Calculated properties

β-gallium sesquioxide, Na(Ga) center, octahedral Ga site, charge -2; GGA-PBEsol; interatomic distance r between Na and its 5th–6th closest O atoms: 2.27 Å; k_stretch(Na–O) for the 5th–6th nearest O: 1.8 eV/Å²
ZnInGaO4 [R3m], Na on Zn's site, ordered model, charge -1; GGA-PBEsol (remark: its small supercell probably lowers the symmetry); nearest-neighbor Na–O distance: 2.14 Å; bond-stretching force constant k between Na and its nearest O neighbor: 4.1 eV/Å²; d(Na–O) for the 2nd–4th nearest O atoms: 2.19 Å; Na–O stretching force constant for the 2nd to 4th nearest O atoms: 3.3 eV/Å²; Na–O distance (5th nearest O atom): 2.44 Å; Na–O stretching force constant for the 5th nearest O atom: 0.3 eV/Å²